{"compound": "SiO₂(001) [P4₃2₁2]/HfZrO₄(001) [P1̄] [baddeleyite (001)] heterointerface", "method": "r²SCAN+rVV10 with HSE06 band edges", "valence band lineup (SiO₂ measured from HfZrO₄) [eV]": -0.714, "conduction band lineup (SiO₂ measured from HfZrO₄) [eV]": 1.51}
{"compound": "film of Ta(100) [Im3̄m] on CaO₂(001) [I4/mmm]", "method": "r²SCAN+rVV10 with HSE06 band edges", "remark": "this method failed a lab check: a barrier's change between two metals on one substrate", "barrier height ΦBn [eV]": 4.78, "barrier height ΦBp [eV]": 0.326}
{"compound": "In₀.₀₆₂₅Ga₀.₉₃₇₅As₀.₅Sb₀.₅–GaAs heterointerface, coherently strained to (001)-oriented In₀.₄₃₇₅Ga₀.₅₆₂₅As", "method": "HSE06 with spin–orbit coupling", "conduction band lineup (GaAs measured from In₀.₀₆₂₅Ga₀.₉₃₇₅As₀.₅Sb₀.₅) [eV]": -0.213, "valence band lineup (In₀.₀₆₂₅Ga₀.₉₃₇₅As₀.₅Sb₀.₅ measured from GaAs) [eV]": 0.306, "computed energy gap of In₀.₀₆₂₅Ga₀.₉₃₇₅As₀.₅Sb₀.₅ [eV]": 0.713, "computed energy gap of GaAs [eV]": 0.806}
{"compound": "PtO₂/InSe vdW heterojunction", "method": "r²SCAN+rVV10 with HSE06 band edges", "conduction band lineup (PtO₂ measured from InSe) [eV]": -0.626}
{"compound": "GaAs₀.₄₃₇₅Sb₀.₅₆₂₅–Al₀.₂₅Ga₀.₇₅As₀.₅Sb₀.₅ heterointerface, coherently strained to (001)-oriented In₀.₁₈₇₅Al₀.₈₁₂₅As", "method": "HSE06 with spin–orbit coupling", "conduction band lineup (Al₀.₂₅Ga₀.₇₅As₀.₅Sb₀.₅ measured from GaAs₀.₄₃₇₅Sb₀.₅₆₂₅) [eV]": 0.148, "valence band lineup (GaAs₀.₄₃₇₅Sb₀.₅₆₂₅ measured from Al₀.₂₅Ga₀.₇₅As₀.₅Sb₀.₅) [eV]": 0.196, "computed energy gap of GaAs₀.₄₃₇₅Sb₀.₅₆₂₅ [eV]": 0.774, "computed energy gap of Al₀.₂₅Ga₀.₇₅As₀.₅Sb₀.₅ [eV]": 1.12}
{"compound": "CdZnTe₂(100) [P4̄m2] [zincblende (110)]/CdTe(100) [F4̄3m] junction, fit 2", "method": "r²SCAN+rVV10", "work of separation [J m-2]": 0.314, "closest atomic contact across the interface [Å]": 2.78, "dipole potential step across the interface [eV]": 0.192}
{"compound": "film of ScSb(100) [Fm3̄m] on AgIn₅Se₈(001) [P4̄2m]", "method": "r²SCAN+rVV10 with HSE06 band edges", "remark": "this method failed a lab check: a barrier's change between two metals on one substrate", "barrier height ΦBn [eV]": -0.331, "barrier height ΦBp [eV]": 1.51}
{"compound": "Y₂MoO₆(100) [C2/c]/ZrSe₃(001) [P2₁/m] junction", "method": "r²SCAN+rVV10", "work of separation [J m-2]": 0.359, "closest atomic contact across the interface [Å]": 2.89, "dipole potential step across the interface [eV]": 0.280}